Compound	Space group	System	expt.	Theory	Remark	Phonon-induced electrical resistivity parallel to the basal plane at room temperature [μΩ-cm]	Phonon-limited resistivity along the c axis at room temperature [μΩ-cm]	λ_ep	Electron mean free path (EMFP) at room temperature [nm]
Pd3Zn intermetallic	P-6m2, hexagonal	constrained to the Cu3Zn lattice	-	PBEsol	-	2.982	4.237	0.153	24.50
Y3Cu2Ag	P4/mmm	-	-	r2SCAN	-	22.27	25.13	0.415	5.945
CaAgIn intermetallic	I4/mmm, tetragonal	-	-	r2SCAN	-	11.29	99.23	0.333	13.60
ordered Zr0.2Ti0.8C	I4/m, tetragonal	constrained to the TaTi4C5 lattice	-	r2SCAN	-	13.60	14.16	0.213	21.96
palladium gallium germanide (Pd2Ga2Ge)	P-3m1, trigonal	-	-	r2SCAN	-	14.92	35.97	0.452	8.332
fcc Ca	Fm-3m	+3% uniaxial strain along [111]	unstrained Ca (Fm-3m): resistivity 3.43 μΩ cm (293 K), resistivity 3.42 μΩ cm (298 K)	PBEsol	-	10.01	9.504	0.154	15.44
AlCu3 intermetallic	P4/mmm, tetragonal	-	-	PBEsol	-	4.039	3.902	0.268	18.60
TaMoW6	P4/mmm	-	-	r2SCAN	-	5.596	5.772	0.190	22.96
In2GaTe3	P-3m1	+1% biaxial strain in the (0001) plane	-	r2SCAN	-	39.45	38.42	0.770	4.467
SrSn2 intermetallic	P-3m1, trigonal	-	-	PBEsol	doubtful	50.62	124.4	0.205	16.60
TiNi2Al3 intermetallic	P4/mmm, tetragonal	-	-	PBEsol	-	13.80	18.39	0.255	9.654
titanium aluminum arsenide (Ti6Al2As)	P-62m, hexagonal	constrained to the Ti6Ga2As lattice	-	PBEsol	-	141.7	24.07	0.424	3.035